DFT results

DD-r2SCANH predicts that CdMgTe<sub>7</sub>Zn<sub>5</sub> (space group Cm) has a calculated band-gap energy of 2.32 eV. HSE06 hybrid DFT gives AuInPd (space group Imma) (at the lattice parameters of NiAuIn) a calculated band-gap energy of 0.00 eV. HSE06 hybrid DFT predicts that Na2SeI4 (space group I4/mmm) has a calculated band-gap energy of 2.24 eV. DFT (PBEsol) gives AuGaHf (space group F-43m) a calculated band-gap energy of 0.57 eV. HISS+SOC predicts that AgAt<sub>2</sub>Li (space group P3m1) has a calculated band-gap energy of 1.74 eV. HSE06 hybrid DFT predicts that zinc-blende MgSe (space group F-43m) (+1.2% biaxial strain in the (111) plane) has a calculated band-gap energy of 3.47 eV. Measurements on unstrained MgSe (zincblende, F-43m) find a band gap of 4.0 eV. HSEsol gives BiCsSeTe (space group R3m) a calculated band-gap energy of 1.63 eV. DFT (PBEsol) gives HfIn<sub>2</sub>Y<sub>2</sub> (space group Immm) a calculated band-gap energy of 0.00 eV. evGW@r2SCAN predicts that BiI<sub>2</sub>O<sub>2</sub>Y (space group P4mm) (+1% isotropic strain within the (001) plane) has a calculated band-gap energy of 3.43 eV. r2SCAN+SOC predicts that AlIn<sub>2</sub>LuS<sub>6</sub> (space group R3) (at the lattice parameters of Y<sub>2</sub>LuAlS<sub>6</sub>) has a calculated band-gap energy of 1.75 eV. DD-r2SCANH gives GeHfN<sub>2</sub>O (space group Cm) a calculated band-gap energy of 4.61 eV. HSE06 hybrid DFT predicts that RbScTe<sub>2</sub> (space group P6<sub>3</sub>/mmc) (+0.8% isotropic strain within the (0001) plane) has a calculated band-gap energy of 1.75 eV. HSE06 hybrid DFT gives NaO<sub>2</sub>Ta (space group P6<sub>3</sub>/mmc) a calculated band-gap energy of 2.36 eV. r2SCANh+SOC gives Ag<sub>3</sub>S<sub>3</sub>SeV (space group R3m) a calculated band-gap energy of 1.49 eV. HSE06 hybrid DFT predicts that Ag<sub>2</sub>PdPt<sub>5</sub> (space group Immm) (+1.6% uniaxial deformation along [001]) has a calculated band-gap energy of 0.00 eV. PBEsol0 gives H<sub>2</sub>ILi (space group Pmmn) a calculated band-gap energy of 5.95 eV.